{"compound": "amorphous In-Ga oxide (In:Ga = 2:1)", "system": "H atom (neighbours Ga at 1.54 Å (which has 4 O); nearest O at 2.59 and 2.59 Å; H at 2.26 Å) at an O vacancy holding two H (charge 0; as two H on metals; the missing O was bonded to 1 In and 2 Ga; nearest metals Ga at 1.9 Å, Ga at 2.0 Å, In at 2.5 Å, In at 3.1 Å and In at 3.3 Å)", "method": "r²SCAN", "remark": "such values missed their lab check, which had only other elements; a learned potential made the glass", "²H quadrupole coupling constant C_Q [MHz]": 0.076, "electric-field-gradient (EFG) asymmetry η": 0.06}
{"compound": "cubic Si (silicon)", "space_group": "No. 227", "system": "La interstitial at the 90° Shockley partial dislocation, Burgers vector 1/6⟨112⟩, line along ⟨110⟩, glide plane (111), core structure: glide set, with the single-period reconstruction, one defect per 15.4 Å of line", "method": "HSE06 on r2SCAN geometries", "remark": "not checked against measurements", "charge transition level ε(0/-1) in the bulk, relative to the VBM [eV]": 1.00}